Calculated properties

At the r2SCAN+rVV10 on rev-vdW-DF2 geometries level, an ordered monolayer of the amine C6H7N (R-NH2 → RNH2*, R = phenyl) on alpha-phase Al2O3 with a clean exposed (0001) plane (remark: not checked against measurements; a small difference, which magnifies errors) shows a grafting energy per additional molecule between grafting densities of 2.56 and 3.41 nm⁻² (negative = favourable) of -1.8 eV and a grafting energy per additional molecule between grafting densities of 3.41 and 5.11 nm⁻² (negative = favourable) of -0.7 eV. At the optB88-vdW on rev-vdW-DF2 geometries level, an ordered monolayer of the alkyne C14H26 (R-C≡CH → RCC* + ½ H2, R = dodecyl) on clean copper (111) surface (remark: not checked against measurements; a small difference, which magnifies errors) shows a grafting energy per additional molecule between grafting densities of 3.64 and 4.55 nm⁻² (negative = favourable) of -2.0 eV and a grafting energy per additional molecule between grafting densities of 4.55 and 5.21 nm⁻² (negative = favourable) of -1.7 eV. At the rev-vdW-DF2//r2SCAN+rVV10 level, an inhibitor layer of 1,2,4-triazole (bound by triazole + OH* → C2H2N3* + H2O) on methylated amorphous SiO2 (a model of SiOCH), with 2.8 Si-CH3 and 1.4 OH per nm² (1.45 nm² cell) (remark: r2SCAN+rVV10 missed its lab check on layers' densities and losses; another form might fill its gaps; one patch of a glass that a learned potential made; the slab may have a lower form; this layer may not form) shows a differential adsorption reaction energy per molecule, 0 → 0.7 molecules/nm² (negative = exothermic) of 0.34 eV and a differential adsorption reaction energy per molecule, 0.7 → 1.4 molecules/nm² (negative = exothermic) of 1.57 eV. According to r2SCAN+rVV10 on rev-vdW-DF2 geometries, an ordered monolayer of the thiol C4H10S (R-SH → RS* + H*, R = butyl, H* on a surface anion) on pristine m-HfO2(001) (remark: not checked against measurements; a small difference, which magnifies errors) has a grafting energy per additional molecule between grafting densities of 2.53 and 3.79 nm⁻² (negative = favourable) of -1.9 eV.